First-principles data

WC predicts that LiFeAs (P4/nmm) has a density of states within about 0.4 eV of the Fermi level of 0.662 states/eV per atom, a spin polarisation near the Fermi level of -25.14 % and a largest spin moment on one atom of 0.313 μB.
DFT-PBEsol gives YSc6N7 (R-3m) a density of states within about 0.4 eV of the Fermi level of 0.045 states/eV per atom.
DFT (r2SCAN) predicts that an aluminum dopant on a cobalt site in CoPtSi₄ (R-3m, no. 166) (1 in 4) has a density of states within about 0.4 eV of the Fermi level of 0.254 states/eV per atom.
PBE+D3(BJ) gives a neutral sulfur monovacancy (site 2 of 4) in NbW₃S₈ (Pmm2, no. 25) (24-atom cell) a density of states within about 0.4 eV of the Fermi level of 0.202 states/eV per atom.
DFT-PBE predicts that a neutral niobium-on-tantalum antisite (site 2 of 2) in ordered Ta₀.₅Nb₀.₅N (Pmm2, no. 25) (24-atom cell) has a density of states within about 0.4 eV of the Fermi level of 0.095 states/eV per atom.
WC gives a neutral oxygen monovacancy (next to 1 Ge) in MgGeFe₄O₈ (F-43m, no. 216) (28-atom cell) a density of states within about 0.4 eV of the Fermi level of 0.459 states/eV per atom, a spin polarisation near the Fermi level of -70.58 %, a net spin moment of the cell of 35.99 μB and a largest spin moment on one atom of 3.879 μB.
DFT-PBEsol gives Li₃Sc (Immm, no. 71) a density of states within about 0.4 eV of the Fermi level of 0.899 states/eV per atom, a Drude plasma energy (mean over directions) of 2.811 eV, a resistivity times mean free path, ρλ (mean over directions) of 17.35 10⁻¹⁶ Ω m² and an energy of mixing from Sc and Li in the P63/mmc structure of 191.3 meV/atom.
DFT (r2SCAN) gives IrPtGe₂ (100) (Pmn2₁, no. 31) (7.4 Å film) a density of states within about 0.4 eV of the Fermi level of 0.477 states/eV per atom.
DFT (LDA) gives cubic Nb₃Sn (remark: doubtful) a density of states within about 0.4 eV of the Fermi level of 1.098 states/eV per atom.
DFT (LDA) gives a germanium dopant on an antimony site (next to 1 Al and 3 Ga) in Ga₂AlPSb₂ (P3m1, no. 156) (1 in 8) a density of states within about 0.4 eV of the Fermi level of 0.157 states/eV per atom.
RPBE gives O substituting for N (site 2 of 4) in Hf5ZrN6 (P2/m) (1 in 12) a density of states within about 0.4 eV of the Fermi level of 0.295 states/eV per atom.
DFT-PBE gives a chlorine dopant on a tellurium site in InPbTe₂ (R-3m, no. 166) (7.14% Cl) a density of states within about 0.4 eV of the Fermi level of 0.426 states/eV per atom.
DFT (r2SCAN) gives ordered In₁.₅Ga₀.₅Se₃ (R3, no. 146) (remark: doubtful) a density of states within about 0.4 eV of the Fermi level of 0.032 states/eV per atom.
DFT (LDA) predicts that ordered VTa₀.₅Nb₀.₅O₄ (Pmm2, no. 25) has a density of states within about 0.4 eV of the Fermi level of 0.389 states/eV per atom, a spin polarisation near the Fermi level of 51.89 % and a largest spin moment on one atom of 1.480 μB.
DFT (LDA) gives As substituting for S (next to 3 V) in MoVS4 (P-6m2) (25% As) a density of states within about 0.4 eV of the Fermi level of 0.440 states/eV per atom, a spin polarisation near the Fermi level of 9.33 %, a net spin moment of the cell of 0.283 μB and a largest spin moment on one atom of 0.246 μB.
DFT (LDA) gives Ge₂SbGaTe₅ (P3m1, no. 156) a density of states within about 0.4 eV of the Fermi level of 0.339 states/eV per atom.
DFT-PBEsol gives Au₂CdInSn (P-6m2, no. 187) a density of states within about 0.4 eV of the Fermi level of 0.355 states/eV per atom.
optB88-vdW gives a neutral niobium monovacancy in L12 NbZn₃ (32-atom cell) a density of states within about 0.4 eV of the Fermi level of 0.419 states/eV per atom.
DFT-PBE gives a neutral silicon monovacancy (site 2 of 4) in ordered Si₁.₅Ge₀.₅C (Pmm2, no. 25) (24-atom cell) a density of states within about 0.4 eV of the Fermi level of 0.184 states/eV per atom.
DFT-PBEsol predicts that a neutral lanthanum monovacancy in rocksalt LaAs (32-atom cell) has a density of states within about 0.4 eV of the Fermi level of 0.376 states/eV per atom.
DFT-PBE predicts that a neutral phosphorus monovacancy in Cs₄PBr (R-3m, no. 166) (24-atom cell) has a density of states within about 0.4 eV of the Fermi level of 0.358 states/eV per atom.
vdW-DF2 gives VIr₃ (Pm-3m, no. 221) a density of states within about 0.4 eV of the Fermi level of 0.675 states/eV per atom.
WC gives a neutral aluminum-on-nickel antisite in NiAg₂Al₃ (P4/mmm, no. 123) (24-atom cell) a density of states within about 0.4 eV of the Fermi level of 0.361 states/eV per atom.
DFT (r2SCAN) predicts that Pd₃PtSe₈ (R-3, no. 148) has a density of states within about 0.4 eV of the Fermi level of 0.560 states/eV per atom.